DFT results

PBEsol predicts that FeMnNi2 in Pmmm has a N(E) within ~0.2 eV of E_F of 0.908 states/eV per atom, a spin polarization near the Fermi level of -43.31 % and a max. atomic spin moment m_s of 3.249 Bohr magnetons.
PBE gives WMo in Cmme a N(E) within ~0.2 eV of E_F of 0.551 states/eV per atom.
PBE gives ZrSi in P63/mmc (remark: doubtful) a N(E) within ~0.2 eV of E_F of 0.198 states/eV per atom.
r2SCAN predicts that Ni2W3 in Immm (in the unit cell of Fe3Ni2) has a N(E) within ~0.2 eV of E_F of 0.679 states/eV per atom.